| compound | symmetry | case | method | remark | isotropic ¹⁷⁷Hf hyperfine coupling a [MHz] | axial ¹⁷⁷Hf hyperfine coupling b (A∥ = a + 2b) [MHz] |
|---|---|---|---|---|---|---|
| ferroelectric orthorhombic hafnium dioxide | - | tantalum-on-hafnium substitution adjacent to an aluminum-on-hafnium substitution, charge -1, spin 1/2, about C1 symmetry, nucleus: Hf with 7 O at 2.03 to 2.29 Å, 3.46 Å from the atom with the most spin | HSE06 | hardly checked against measurements for such a metal; the electron may be partly the host's own; the isotropic part lacks core polarization | 9.07 | 0.34 |
| ordered Hf0.5Zr0.5O2 | Pc, monoclinic | nitrogen-on-oxygen substitution adjacent to a magnesium-on-hafnium substitution, polar orthorhombic phase, Hf and Zr in alternate (001) planes, charge +2, spin 1/2, on the O site with 2 Hf and 1 Zr at a mean 2.11 Å, about C1 symmetry, nucleus: Hf with 6 O at 2.06 to 2.24 Å and 1 N at 2.31 Å, 2.31 Å from the atom with the most spin | PBEsol on HSE06 geometries | the isotropic part lacks core polarization | -6.18 | 1.00 |